Simulation summary

compound; system; theory; remark; Ga 1s binding energy shift without final-state effects, relative to the Ga average in the defect-free film [eV]; ΔE_B(Ga 1s, initial state) with respect to the same site in the defect-free cell [eV]
amorphous In-Ga oxide (In:Ga = 1:5); "Ga atom (bonded to 4 O; 2.82 Å from the defect) at an O vacancy (charge +2; the missing O was bonded to 1 In and 3 Ga; nearest metals In at 2.0 Å, Ga at 2.2 Å, Ga at 2.4 Å, Ga at 2.8 Å and Ga at 3.3 Å)"; r2SCAN; "not checked against measurements; a learned potential made the glass; includes a lasting rearrangement of the glass; without the cell's charged background, about 0.2 eV higher per unit of positive charge; with the core hole its sign may differ"; 0.69; 0.20
amorphous InGaZnO_x (In/Ga/Zn molar ratio 2/3/1); "Ga atom (bonded to 4 O; 3.01 Å from the defect) at an O vacancy holding two H (charge +2; as one H on metal and a hydroxyl; the missing O was bonded to 2 In, 1 Ga and 1 Zn; nearest metals Ga at 1.8 Å, In at 2.2 Å, Zn at 2.5 Å, In at 2.5 Å and In at 3.6 Å)"; r2SCAN; "not checked against measurements; a learned potential made the glass; without the cell's charged background, about 0.2 eV higher per unit of positive charge; with the core hole its sign may differ"; -0.01; 0.14